First-principles data

neodymium cuprate [No. 139] by r²SCAN -> net moment 0.8 μB/atom
FePd3B4 [Pmm2], spins up-up-down by MS-B86bl -> net moment 0.1 μB/atom
NiTi [P31m], at 4 GPa by PBEsol -> net moment 0.0 μB/atom
Sc₄CoZnAlGa [No. 160] by WC -> net moment 0.1 μB/atom